DFT (PBE) run on Pt₃In₃BC (space group Amm2, no. 38) finished: volume = 21.5 Å³/atom
DFT (r2SCAN) run on PtRh2Al3 (space group Cmmm) (remark: doubtful: it includes the strain energy of another functional's geometry) finished: formation energy = -1.11 eV/atom
PBE+U run on beta-Zn2V2O7 (space group C2/m), +1% biaxial strain in the (010) plane finished: electron effective mass = 1.36 m_e
DFT (r2SCAN) run on yttrium hexaboride (space group Pm-3m, no. 221) finished: volume = 9.8 Å³/atom
BLYP run on BaPd₂PAs (space group P4mm, no. 99) finished: density of states within about 0.2 eV of the Fermi level = 0.307 states/eV per atom
DFT (PBEsol) run on MnCoNi₂ (space group Pmmm, no. 47), under uniaxial strain of -3% in the [100] direction finished: lattice constant a = 2.388 Å, lattice constant b = 3.562 Å, lattice constant c = 4.927 Å, density = 9.162 g/cm³, mean distance to the nearest neighbour = 2.388 Å, shortest distance from Co to its first shell of neighbours = 2.388 Å
PBE+D3(BJ) run on NbWSe3Te (space group P3m1) finished: lattice constant a = 3.386 Å, lattice constant c = 12.98 Å, density = 8.261 g/cm³, mean distance to the nearest neighbour = 2.595 Å, shortest distance from Nb to its first shell of neighbours = 2.565 Å, longest distance from Nb to its first shell of neighbours = 2.772 Å
DFT (PBE) run on KRb3Ni2O4 (space group Amm2), -2.4% biaxial strain in the (001) plane finished: magnetic moment = 0.40 μB/atom
PET-MAD-S 1.6 (machine-learned potential) run on AgCu₄As₃S₄ (space group Pm, no. 6), +0.75% (001) biaxial strain finished: energy relative to the unstrained cell = 0.653 meV/atom, mean in-plane stress, positive in tension = 0.711 GPa
PET-OMAD-S (machine-learned potential) run on ordered Sn₀.₅Ge₀.₅ (space group Pmma, no. 51) finished: volume = 28.6 Å³/atom
SevenNet-l3i5+D3(BJ) (machine-learned potential) run on WMoS₂Se₂ (space group P3m1, no. 156) finished: volume = 18.8 Å³/atom
rev-vdW-DF2 run on W₃NbSe₂Te₆ (space group Pm, no. 6) finished: volume = 25.6 Å³/atom
Stillinger-Weber (force field) run on WSSe, freestanding sheet, strained +1% along both in-plane axes (remark: without LO-TO splitting) finished: highest zone-center phonon = 483 cm-1
DFT (r2SCAN) run on A15 V₃Ge (space group Pm-3n, no. 223), under uniaxial strain of +1% in the [111] direction finished: density of states within about 0.2 eV of the Fermi level = 1.394 states/eV per atom, energy relative to the unstrained cell = 0.508 meV/atom, uniaxial stress, positive in tension = 1.528 GPa
hybrid DFT (HSE06) run on cubic barium metatitanate (space group Pm-3m, no. 221), relaxed from Pmmm (remark: doubtful: it includes the strain energy of another functional's geometry) finished: energy relative to the P4mm structure = 10.16 meV/atom
DFT (r2SCAN) run on Li₂AgBi (space group Cmcm, no. 63) finished: electron effective mass = 0.20 m_e